Zr2Ti3N5 [R-3m], neutral H interstitial, 40-atom cell, from the pure elements | r²SCAN (remark: doubtful: it includes the strain energy of another functional's geometry) | E_form 1.87 eV